[r²SCAN+rVV10] monoclinic HfGeS4 in P2/m, neutral sulfur-site vacancy (V_S): total magnetic moment change ΔM upon vacancy formation = 0.00 μB
[r²SCAN+rVV10] cubic Ag3NbSe4 in P-43m, neutral selenium-site vacancy (V_Se): total magnetic moment change ΔM upon vacancy formation = 0.00 μB
[r²SCAN+rVV10] Al2GeSe4 in P1, neutral Ge vacancy: total magnetic moment change ΔM upon vacancy formation = 2 μB
[r²SCAN+U] double perovskite Ba2NiMoO6, neutral oxygen-site vacancy (V_O): total magnetic moment change ΔM upon vacancy formation = 2 μB
[r2SCAN meta-GGA] Al2BAs2O8(AsO4) in C2, neutral O vacancy: total magnetic moment change ΔM upon vacancy formation = 0.00 μB
[r²SCAN+rVV10] trigonal NiHf2S6 in P-3m1, neutral sulfur-site vacancy (V_S): total magnetic moment change ΔM upon vacancy formation = 2 μB
[r2SCAN meta-GGA] double perovskite Sr2AlTaO6 in Fm-3m, neutral O vacancy: total magnetic moment change ΔM upon vacancy formation = 0.00 μB
[r2SCAN meta-GGA] rhombohedral ordered Rb0.5K0.5BiO3 in R-3, neutral oxygen-site vacancy (V_O): total magnetic moment change ΔM upon vacancy formation = 0.00 μB
[r²SCAN+U] 2H-BaCoO3 in P63/mmc, neutral oxygen-site vacancy (V_O): total magnetic moment change ΔM upon vacancy formation = 2 μB
[r2SCAN meta-GGA] trigonal CsCo3O6 in P-31m, neutral oxygen-site vacancy (V_O): total magnetic moment change ΔM upon vacancy formation = 0.00 μB
[r²SCAN+rVV10] orthorhombic K2CuVSe4 in Fddd, neutral selenium-site vacancy (v_Se): total magnetic moment change ΔM upon vacancy formation = 0.00 μB
[r²SCAN+U] orthorhombic NaMnO2 in Pmmn, neutral oxygen-site vacancy (V_O): total magnetic moment change ΔM upon vacancy formation = 0.00 μB
[r2SCAN meta-GGA] SrBe2N2 in I4/mcm, neutral N vacancy: total magnetic moment change ΔM upon vacancy formation = 0.00 μB
[r²SCAN+U] Sr3Fe2O5 in Immm, neutral O vacancy: total magnetic moment change ΔM upon vacancy formation = 0.00 μB
[r²SCAN+rVV10] trigonal PdHf2S6 in P-3m1, neutral sulfur-site vacancy (V_S): total magnetic moment change ΔM upon vacancy formation = 0.00 μB
[r2SCAN meta-GGA] K4ZnBeO4 in I222, neutral Zn vacancy: total magnetic moment change ΔM upon vacancy formation = 2 μB